First-principles data

According to r2SCAN+rVV10, C6H6 adsorbed on a-Si3N4 with an areal density of 4.3 per nm² for NH2 and 4.3 per nm² for NH (cell footprint 1.16 nm²) (remark: one patch of a glass that a learned potential made; the slab has a lower form) has a shortest carbon–hydrogen distance, from the molecule to the surface of 2.60 Å and a net charge of the adsorbed molecule by Bader charge analysis of -0.01 e.

At the r2SCAN+rVV10 level, dicarbonyl(cyclopentadienyl)(ethyl)ruthenium adsorbed on amorphous TiO2 with 4.1 OH/nm² (cell footprint 1.46 nm²) (remark: one patch of a glass that a learned potential made) shows a shortest carbon–hydrogen distance, from the molecule to the surface of 2.35 Å and a net charge of the adsorbed molecule by Bader charge analysis of 0.02 e.

At the r2SCAN+rVV10 level, 1-hexene adsorbed on amorphous SiO2 with 4.1 OH/nm² (cell footprint 1.45 nm²) (remark: one patch of a glass that a learned potential made; the slab has a lower form) shows a shortest carbon–hydrogen distance, from the molecule to the surface of 2.10 Å and a net charge of the adsorbed molecule by Bader charge analysis of 0.07 e.